Computed values

PtTi2SiGe in Pmc21
functional: r²SCAN
calculated VBM–CBM gap: 0.00 eV

NiMnSe3 in R-3
functional: PBEsol+SOC
remark: not the ground state
magnetic moment per atom: 0.42 μB/atom

CoCdOS, (100) film, about 11 Å thick (on the ordered crystal's own axes), with Ca for the outermost Cd
functional: HSE
remark: doubtful: the cells may differ in a second way, such as a distortion that only some of them made, so their differences needn't come from the stated change
magnetic moment per atom: 0.58 μB/atom

SrY4Se5 in R-3m, neutral Y vacancy (site 1 of 2), 30-atom cell, from the pure elements
functional: r²SCAN
E_f: 0.64 eV